Simulation summary

Formula	Space group	System	Functional	Result
Cd6Zn2SSe7	P3m1, No. 156	+4.5% (0001) biaxial strain	r²SCAN	ΔE vs. the undeformed cell 28.35 meV atom⁻¹; avg. in-plane stress (+ = tension) 3.579 GPa
In5PAs2Sb2	Imm2, No. 44	[100], [001] shear strain component = +3.6%	HSE06	calculated direct band gap 0.254 eV